| crystal | symmetry | case | theory | remark | result | experimental value |
|---|---|---|---|---|---|---|
| hexagonal TiB₂ | - | - | r²SCAN | - | calculated band gap 0.00 eV | band gap = 0 eV (a metal, no gap) |
| HfSiO4 | I41/amd | F on O's site next to interstitial H | r²SCAN | the host may rearrange around F_O–H_i(-2); some electrons of F_O–H_i(-4) may be the host's own | transition level above valence band (-2/-4) 6.01 eV | - |
| CaTa₂O₆(101̄) | C2/m, #12 | outermost layer O, subsurface O and TaO, from the bulk band edges | r²SCAN | - | electron affinity 2.77 eV | - |
| Nb₂O₂(SO₄)₃ | Pna2₁, #33 | nitrogen substitutional on oxygen, Wyckoff site 4a, x = 0.21, y = 0.47, z = 0.04 | r2SCAN with HSE06 band edges | further charges may be stable | transition level above valence band (+3/+2) 0.25 eV; transition level below conduction band (+3/+2) 4.50 eV; transition level above valence band (+2/0) 1.82 eV; transition level below conduction band (+2/0) 2.93 eV; transition level above valence band (0/-1) 2.33 eV; transition level below conduction band (0/-1) 2.42 eV | - |
| Cd₂GeP₄ | Pnma, #62 | phosphorus vacancy, on the 4c site with fractional coordinates (0.1, 0.25, 0.96) | r2SCAN with HSE06 band edges | - | unpaired electrons (charge +1) 0.00; unpaired electrons (charge 0) 1; unpaired electrons (charge -2) 1 | - |
| monticellite (CaMgSiO₄) | Pnma, #62 | (110) surface plane, outermost layer SiO, subsurface 2 O and O | r²SCAN | - | outer atoms move out from slab middle (O) -0.06 Å; outer atoms move out from slab middle (Si) -0.42 Å | - |
| α-Al2O3 | R-3c | vacancy of O next to a vacancy of O | PBE0 | - | transition level above valence band (+4/+2) 3.35 eV; transition level above valence band (+2/+1) 4.13 eV; transition level above valence band (+1/0) 4.69 eV; transition level above valence band (0/-1) 7.49 eV; transition level above valence band (-1/-2) 7.89 eV | - |
| chalcopyrite CuGaSe₂(101) | - | outermost layer Se, subsurface Ga, Se and Ga, from the bulk band edges | HSE | - | electron affinity 4.29 eV | CuGaSe2 (I-42d): electron affinity = 4 eV |
| beta-Si₃N₄ | - | aluminum substitutional on silicon adjacent to a carbon substitutional on silicon | r²SCAN | the host may rearrange around Al_Si–C_Si(+1) | transition level above valence band (+1/0) -0.31 eV | - |
| Y₃Pd₄(101̄1) | R3̄, #148 | outermost layer Y, subsurface Pd and Pd | r²SCAN | - | work function 3.35 eV | - |
| BaCoN3 | C2/m | (001) surface, ending in N over N and Ba | r²SCAN | - | outer atoms move out from slab middle (N) 0.01 Å | - |
| Fe5(PO4)4 | P-1 | (01-1) surface, ending in FeO over O | r2SCAN+U | - | filled surface states above valence top 0.16 eV; tensile surface stress averaged over directions -0.1 N/m | - |
| BaGaSnH | P3m1, #156 | chromium substitutional on gallium | r2SCAN with HSE06 band edges | - | transition level above valence band (0/-1) 0.04 eV; transition level below conduction band (0/-1) 0.78 eV; transition level above valence band (-1/-2) 0.77 eV; transition level below conduction band (-1/-2) 0.05 eV | - |
| ScCo2 | Fd-3m | (100) surface, ending in half a plane of Sc over 2 Co | r²SCAN | - | surface energy 2.19 J/m² | - |
| C | Fd-3m | As on C's site | r²SCAN | - | transition level above valence band (+1/0) 4.33 eV | - |
| Rb8ZrMo6O24 | C2/m | (110) surface, ending in O over Rb and 2 O, from the bulk band edges | r²SCAN | - | ionization potential 6.90 eV | - |
| BaCuSF | P4/nmm | (101) surface, ending in S over CuF | r²SCAN | - | surface energy 0.49 J/m² | - |
| CaPt₂Si₂(001) | P4/nmm, #129 | outermost layer half a plane of Ca, subsurface Pt | r²SCAN | - | work function 2.51 eV | - |
| sillimanite-type LiZn(SO₄)F(101) | - | outermost layer O (out of SOF), subsurface 2 O, ZnO, S₂O (out of S₂O₂) and ZnO, from the bulk band edges | HSE | - | ionization potential 9.73 eV | - |
| ilmenite-type ZnGeO3 | R-3 | (0001) surface, ending in Zn over 3 O, from the bulk band edges | r²SCAN | - | ionization potential 6.71 eV | - |
| NaB₃H₈ | Pmmn, #59 | - | r2SCAN+rVV10 | - | layer electron affinity 1.10 eV; layer thickness between outermost nuclei 2.81 Å; layer spacing in the crystal 3.76 Å; shortest contact between layers 2.35 Å | - |
| CeCo₂Si₂(001) | I4/mmm, #139 | outermost layer half a plane of Ce, subsurface Si | r²SCAN | - | outer atoms move out from slab middle (Ce) -0.27 Å | - |
| Cr0.5Ti0.5N | Fm-3m | random alloy | r²SCAN | - | formation energy -1.35 eV per atom | - |
| ThAu2Si2 | I4/mmm | (101) surface, ending in half a plane of Th over Au | r²SCAN | - | outer atoms move out from slab middle (Th) -0.42 Å | - |